DFT results

When AgC4N3 (silver tricyanomethanide) in Ima2, #46 is calculated with r2SCAN+D3(BJ), the maximum first-shell bond length around silver is 2.229 Å.
We ran DFT-HSE06 on Ag3LaGa2O6 in C2/m, #12 (-2% uniaxial deformation along [100]) and found that its maximum first-shell bond length around silver is 2.079 Å and its average transverse strain is 0.529 %.
We ran DFT-PBEsol on AgAu2Pb in Cmc21, #36 and found that its maximum first-shell bond length around silver is 3.316 Å.
We ran DFT-r2SCAN on Ag5Al4 in P-1, #2 (+1.5% uniaxial deformation along [001]) and found that its maximum first-shell bond length around silver is 2.962 Å and its average transverse strain is -0.442 %.
We ran DFT-PBEsol on Co7Ag in Fmm2, #42 ((001) biaxial strain, ε = +2%) and found that its maximum first-shell bond length around silver is 2.608 Å and its out-of-plane strain normal to (001) is -1.593 %.
We ran DFT-HSE06 on Mg2AgF5 in Cmcm, #63 ((001) biaxial strain, ε = -1%) and found that its maximum first-shell bond length around silver is 2.436 Å and its out-of-plane strain normal to (001) is 0.866 %.
When AgScInAl in Pmmm is calculated with DFT-r2SCAN, the maximum first-shell bond length around silver is 3.018 Å.
We ran DFT-HSE06 on AgSbS2 in Pnma (+0.5% biaxial strain in the (010) plane) and found that its maximum first-shell bond length around silver is 2.612 Å and its out-of-plane strain normal to (010) is -0.297 %.
When Ag5Se2Cl in C2/m, #12 ((001) biaxial strain, ε = +2.4%) is calculated with DFT-HSE06, the maximum first-shell bond length around silver is 3.583 Å and the out-of-plane strain normal to (001) is -3.132 %.
When Ag2O3 in Fdd2 (+2% biaxial strain in the (100) plane) is calculated with DFT-r2SCAN, the maximum first-shell bond length around silver is 2.052 Å and the out-of-plane strain normal to (100) is -1.463 %.
When AgC2N3 in Pnma (-1.5% biaxial strain in the (001) plane) is calculated with DFT-r2SCAN, the maximum first-shell bond length around silver is 2.073 Å and the out-of-plane strain normal to (001) is 2.185 %.
We ran DFT-r2SCAN on Pt5Ag3 in Amm2, #38 ((001) biaxial strain, ε = +1%) and found that its maximum first-shell bond length around silver is 2.944 Å and its out-of-plane strain normal to (001) is -0.987 %.
When Ag3AuCd2O8 in P-1, #2 is calculated with DFT-r2SCAN, the maximum first-shell bond length around silver is 2.014 Å.
When Ag3P11 in Cm, #8 ((001) biaxial strain, ε = -1.5%) is calculated with DFT-r2SCAN, the maximum first-shell bond length around silver is 2.587 Å and the out-of-plane strain normal to (001) is 1.309 %.
When ordered AgCd0.5Zn1.5GaS4 in P1, #1 (under an applied pressure of 8 GPa) is calculated with DFT-HSE06, the maximum first-shell bond length around silver is 2.484 Å and the (V − V_0)/V_0 is -9.016 %.
When Au8Ag3 in C2/m (+1.5% biaxial strain in the (001) plane) is calculated with DFT-r2SCAN, the maximum first-shell bond length around silver is 2.956 Å and the out-of-plane strain normal to (001) is -2.256 %.
When BaLuAgS3 in Cmcm, #63 ((001) biaxial strain, ε = -0.5%) is calculated with DFT-r2SCAN, the maximum first-shell bond length around silver is 2.516 Å and the out-of-plane strain normal to (001) is 0.262 %.
We ran DFT-PBEsol on Mn4Pt2CuAg in C222, #21 ((001) biaxial strain, ε = +3%) and found that its maximum first-shell bond length around silver is 2.772 Å and its out-of-plane strain normal to (001) is -1.490 %.
When C2H3AgClN in P21/m, #11 (under an applied pressure of 3 GPa) is calculated with HSE06+D3, the maximum first-shell bond length around silver is 2.036 Å and the (V − V_0)/V_0 is -15.79 %.
We ran DFT-r2SCAN on AgCu4NiSn2 in Pm, #6 ((010) biaxial strain, ε = -1%) and found that its maximum first-shell bond length around silver is 2.857 Å and its out-of-plane strain normal to (010) is 0.964 %.
We ran DFT-r2SCAN on Ru2CoAgAl6 in Amm2, #38 (under an applied pressure of 10 GPa) and found that its maximum first-shell bond length around silver is 3.054 Å and its (V − V_0)/V_0 is -5.259 %.
We ran DFT-r2SCAN on Ag5Cu3 in Amm2, #38 (+0.8% uniaxial deformation along [010]) and found that its maximum first-shell bond length around silver is 3.140 Å and its average transverse strain is -0.298 %.
When NiPtAg4Cu10 in Pm, #6 (+3% uniaxial deformation along [001]) is calculated with DFT-r2SCAN, the maximum first-shell bond length around silver is 2.932 Å and the average transverse strain is -0.763 %.
When wurtz-stannite AgCd2GaS4 (-2.4% uniaxial deformation along [001]) is calculated with DFT-r2SCAN, the maximum first-shell bond length around silver is 2.568 Å and the average transverse strain is 0.805 %.
When Ag3AsS4 (silver thioarsenate) in Pmn21, #31 is calculated with DFT-HSE06, the maximum first-shell bond length around silver is 2.612 Å.
We ran DFT-r2SCAN on V6Cu3Ag in Amm2, #38 ((100) biaxial strain, ε = +2%) and found that its maximum first-shell bond length around silver is 3.048 Å and its out-of-plane strain normal to (100) is -1.631 %.
When PtPd4Ag3Au in Imm2, #44 is calculated with DFT-r2SCAN, the maximum first-shell bond length around silver is 2.906 Å.
When Mo16AgAu in C2/m (-1.6% uniaxial strain along [100]) is calculated with DFT-r2SCAN, the maximum first-shell bond length around silver is 3.237 Å and the average transverse strain is 0.654 %.